DFT results

ScIn2CrO6 in R3, No. 146, Ga_In defect (site 2 of 2), sublattice concentration 1/8 | r2SCAN+rVV10 | total spin moment m_s of the cell 12 μ_B | largest atomic spin magnetic moment 2.585 μ_B
CsLiCl2 in P4/nmm, No. 129, Se_Cl defect (6-fold site), sublattice concentration 1/16 | PBEsol+SOC | total spin moment m_s of the cell 1 μ_B | largest atomic spin magnetic moment 0.484 μ_B | largest magnitude of the atomic orbital moment μ_L 0.441 μ_B
Mg2TeCl2 in R-3m, No. 166, Sb_Te defect, 14.3% Sb substitution | HSE06+D3(BJ) (remark: doubtful) | total spin moment m_s of the cell 0.000 μ_B | largest atomic spin magnetic moment 0.000 μ_B
CsNaCuP in P2_1/m, No. 11, Sn_P defect, sublattice concentration 1/8 | DFT (r2SCAN) | total spin moment m_s of the cell 1 μ_B | largest atomic spin magnetic moment 0.134 μ_B